Ga₂AlP₃ (Imm2) | PBE0@PBE | calculated band gap: 3.03 eV
germanium(IV) sulfide (GeS₂) (P4₂/nmc), 2D form, 1L | PBE+D3 | cleavage energy: 0.26 J/m2
Si₂CGe (R3m), P at the C position (P_C), 1 out of 7 | DFT-PBE (remark: doubtful) | lattice constant c: 17.81 Å | change in volume per atom: 7.085 %
AuHg₃O₂ (Pmma) | PBE+D3(BJ) | density of states within about 0.4 eV of the Fermi level: 0.337 states/eV per atom
SnSiC2 (P3m1), neutral C vacancy (site 1 of 6), 36-atom cell, from the pure elements | BLYP (remark: doubtful: it includes the strain energy of another functional's geometry) | formation energy: 0.95 eV
PtNiTe₂ (R3m) | PBE+D3(BJ) | lattice constant a: 3.886 Å | lattice constant c: 18.98 Å
HfZr3C4 (Pm-3m) | r²SCAN+rVV10 (remark: doubtful: it includes the strain energy of another functional's geometry) | energy of mixing from HfC and ZrC in the Fm-3m structure: 4.456 meV/atom
SnSi₇C₄Ge₄ (P3m1) | PET-OMat-S (machine-learned potential) | shear modulus (Hill average): 53.12 GPa | Young's modulus (Hill average): 135.0 GPa | elastic constant C11: 153.6 GPa | elastic constant C12: 52.67 GPa | elastic constant C13: 64.51 GPa | elastic constant C33: 234.0 GPa